DFT results

[HSE] orthorhombic Au10 Ta1 V1 in Imm2 (remark: not the ground state): density of states within about 0.4 eV of the Fermi energy = 0.350 states/eV per atom, spin polarisation near the Fermi level = -0.33 %, max. atomic spin moment ms = 2.661 Bohr magnetons
[r²SCAN] monoclinic Ni1 Si4 Ti1 in C2/m: density of states within about 0.4 eV of the Fermi energy = 0.335 states/eV per atom
[r²SCAN] trigonal Ga1 La3 Tl2 in P-3m1: density of states within about 0.4 eV of the Fermi energy = 0.724 states/eV per atom
[HSE] trigonal C2 Hf6 O1 in P-31m: density of states within about 0.4 eV of the Fermi energy = 0.554 states/eV per atom, maximum phonon frequency at Γ (simulation cell) = 614.4 cm-1
[HSE03] tetragonal Al2 Mn1 in P4/mmm: density of states within about 0.4 eV of the Fermi energy = 0.376 states/eV per atom, spin polarisation near the Fermi level = -18.05 %, max. atomic spin moment ms = 3.580 Bohr magnetons
[r²SCAN] orthorhombic Co6 Ge3 Ti2 Zr1 in Immm: density of states within about 0.4 eV of the Fermi energy = 0.214 states/eV per atom, spin polarisation near the Fermi level = 89.50 %, maximum phonon frequency at Γ (simulation cell) = 289.4 cm-1, max. atomic spin moment ms = 1.202 Bohr magnetons, ΔH_mix relative to TiCo2Ge (Fm-3m) and ZrCo2Ge (Fm-3m) = 10.59 meV atom⁻¹
[HISS] LiNi2Au9 in P-3m1, on the lattice of LiPd2Au9 (remark: doubtful: the average over energy may be far from the value at the Fermi level itself, and can even change the other way): density of states within about 0.4 eV of the Fermi energy = 0.299 states/eV per atom
[HSE03] Cd3HgSe4 in Pm-3m: density of states within about 0.4 eV of the Fermi energy = 0.163 states/eV per atom, maximum phonon frequency at Γ (simulation cell) = 153.0 cm-1
[r²SCAN] cubic Cd1 In1 Mg1 in F-43m: density of states within about 0.4 eV of the Fermi energy = 0.360 states/eV per atom, maximum phonon frequency at Γ (simulation cell) = 190.2 cm-1
[r2SCAN-L] orthorhombic Co1 Ge1 in Pnma: density of states within about 0.4 eV of the Fermi energy = 0.851 states/eV per atom
[TM] MgIn3 in Fmmm: density of states within about 0.4 eV of the Fermi energy = 0.410 states/eV per atom
[r²SCAN] Pd10MgZn in C2/m: density of states within about 0.4 eV of the Fermi energy = 1.056 states/eV per atom
[r2SCAN+SOC] Ga2InNSbAs in Cm: density of states within about 0.4 eV of the Fermi energy = 0.046 states/eV per atom
[GGA-PBEsol] CuSc2CrO6 in C2/m: density of states within about 0.4 eV of the Fermi energy = 0.394 states/eV per atom, spin polarisation near the Fermi level = 66.90 %, max. atomic spin moment ms = 1.524 Bohr magnetons
[r2SCAN+rVV10] YSc5N4 in C2/m: density of states within about 0.4 eV of the Fermi energy = 0.354 states/eV per atom, ΔH_mix relative to Sc3N2 (P-3m1) and Y3N2 (P-3m1) = 35.77 meV atom⁻¹
[AM05] orthorhombic Se1 V1 in Pnma: density of states within about 0.4 eV of the Fermi energy = 0.900 states/eV per atom
[r²SCAN] monoclinic Rh2 Ti1 in P2/m: density of states within about 0.4 eV of the Fermi energy = 0.652 states/eV per atom
[rVV10] monoclinic Hf2 Pt1 Se7 Te1 Zr1 in Pm: density of states within about 0.4 eV of the Fermi energy = 0.182 states/eV per atom, ΔH_mix relative to Hf2Zr2Se7Te (Pm) and Hf2Pt2Se7Te (Pm) = 21.16 meV atom⁻¹
[r²SCAN] cubic Bi3 Mn4 Rh4 Sb1 in P-43m: density of states within about 0.4 eV of the Fermi energy = 0.625 states/eV per atom, spin polarisation near the Fermi level = 0.87 %, maximum phonon frequency at Γ (simulation cell) = 192.0 cm-1, max. atomic spin moment ms = 4.199 Bohr magnetons, ΔH_mix relative to MnRhSb (F-43m) and MnRhBi (F-43m) = 0.345 meV atom⁻¹
[AM05] monoclinic Au1 Br3 Cl1 K1 Rb1 in Pm: density of states within about 0.4 eV of the Fermi energy = 0.317 states/eV per atom, maximum phonon frequency at Γ (simulation cell) = 231.6 cm-1
[SCAN+rVV10] rhombohedral ordered Hf0.5Ti0.5N in R-3m: density of states within about 0.4 eV of the Fermi energy = 0.374 states/eV per atom
[HSE] orthorhombic ordered Ta3.5Nb0.5Pt in Amm2: density of states within about 0.4 eV of the Fermi energy = 0.775 states/eV per atom, ΔH_mix relative to Nb4Pt (Fmmm) and Ta4Pt (Fmmm) = 0.935 meV atom⁻¹
[AM05] orthorhombic ordered YNi4Sn0.5Ge0.5 in Immm: density of states within about 0.4 eV of the Fermi energy = 0.763 states/eV per atom
[AM05] tetragonal Co1 N1 Ni2 Pt1 in P4/mmm (remark: not the ground state): density of states within about 0.4 eV of the Fermi energy = 1.421 states/eV per atom, max. atomic spin moment ms = 1.317 Bohr magnetons